reaction TiI4* + Si* → TiI3* + SiI* on Si/Ti-terminated C54-TiSi2(131) (axes a < b < c) by harmonic transition-state theory on r²SCAN+rVV10//rev-vdW-DF2 (remark: the same calculation in rev-vdW-DF2 missed its lab check on barriers; close to its periodic image, so may depend on the cell's size) => log10 k_fwd (s⁻¹ per site, unit coverages) at 200 °C 0.7, log10 k_fwd (s⁻¹ per site, unit coverages) at 300 °C 2.8, log10 k_fwd (s⁻¹ per site, unit coverages) at 400 °C 4.2
SiF2 adsorbed on Mo(321) by RPBE//rev-vdW-DF2 (remark: the same calculation in rev-vdW-DF2 missed its lab check) => Ead (negative = bound) -2.39 eV, E_form (ref. HF(g), SiH₄(g), H₂(g)) -3.27 eV
non-crystalline In-Ga oxide of metal composition In:Ga = 3:1, In atom (bonded to 6 O at 2.09 to 2.30 Å), pristine, quenched model 3 by r²SCAN with semicore states (remark: such values missed their lab check, which had only other elements; a learned potential made the glass) => ¹¹⁵In NMR quadrupolar coupling parameter C_Q 171 MHz
Ru (No. 194), free-standing wire, 1.22 nm across and running along [0001],, longitudinal transport at 300 K, 37 atoms per period by RPBE on rescaled r²SCAN geometries (remark: not checked against measurements; functionals differ widely on its moments; the k-mesh may miscount a channel) => conductance in the ballistic limit 10.1 G₀, ballistic conductance per unit area 0.656 ×10¹⁵ S/m², ballistic conductance per area normalized to the bulk value 0.398, CRTA conductivity divided by the bulk value at identical τ 0.0978, majority-spin fraction of the ballistic conductance 54 %
a-In–Ga–Zn–O with cation ratio In:Ga:Zn = 1:4:1, Zn atom (neighbours O at 1.89, 1.92 and 2.11 Å; nearest metal Ga at 3.00 Å; 2.21 Å from the defect) at an O vacancy holding one H (charge 0; as H on metal; the missing O was bonded to 2 Ga and 1 Zn; nearest metals Ga at 1.7 Å, Ga at 2.0 Å, Zn at 2.2 Å, Ga at 3.3 Å and Ga at 3.3 Å) by LAK on r²SCAN geometries (remark: a learned potential made the glass; it may ionize in a larger cell; this form is never the stable one in HSE06) => s-orbital spin population in the atom's PAW sphere 0.015 electrons, p component of the local spin magnetization in the PAW sphere 0.016 electrons, spin-up minus spin-down d occupation in the atom's PAW sphere 0.014 electrons
Si(NiPr₂)(g) + e⁻ → Si(g) + NiPr₂⁻(g) by ωB97M-V//ωB97X-D3(BJ) (remark: not checked against measurements) => thermochemical threshold at 0 K 3.14 eV
orthorhombic Pca2_1 Hf₀.₅Zr₀.₅O₂ with Gd and Sc on 3.12% and 3.12% of the cation sites and compensating V_O on 1.56% of the O sites, zero stress, single Hf₁₅Zr₁₅GdScO₆₃ SQS cell, homogeneous polarization switching with polar and spacer layers interchanged by r²SCAN+rVV10 (remark: not checked against measurements) => total energy change on polarization reversal with the dopant configuration frozen 11.1 meV per formula unit, Ps along c (ΔP/2) 48.7 μC/cm2
reaction Al(CH3CH(CH2)CH3)2(CH3O)* → Al(CH3CH(CH2)CH3)2* + CH3O* on Al-terminated Al3Ta(110) by harmonic transition-state theory on RPBE//rev-vdW-DF2 => log10 kb (s⁻¹ per site, unit coverages) at 300 °C 9.5, log10 of the reactive sticking coefficient at 300 °C -7.4